{"compound": "Ga3AlSb4", "space_group": "P-43m, no. 215", "method": "HSE06 with spin-orbit coupling", "minimum direct gap minus fundamental gap from HSE06 with spin-orbit coupling [eV]": 0.04, "HSE06 energy gap without minus with spin-orbit interaction [eV]": 0.24}
{"compound": "RaSnAs2", "space_group": "I4/mcm, no. 140", "method": "HSE06 with spin-orbit coupling", "minimum direct gap minus fundamental gap from HSE06 with spin-orbit coupling [eV]": 1.03, "HSE06 energy gap without minus with spin-orbit interaction [eV]": 0.23}
{"compound": "rhenium selenide sulfide", "space_group": "F-43m, no. 216", "method": "HSE06 with spin-orbit coupling", "minimum direct gap minus fundamental gap from HSE06 with spin-orbit coupling [eV]": 0.43, "HSE06 energy gap without minus with spin-orbit interaction [eV]": 0.05}
{"compound": "YBiSe3", "space_group": "R3m, no. 160", "method": "HSE06 with spin-orbit coupling", "minimum direct gap minus fundamental gap from HSE06 with spin-orbit coupling [eV]": 0.00, "HSE06 energy gap without minus with spin-orbit interaction [eV]": 0.85}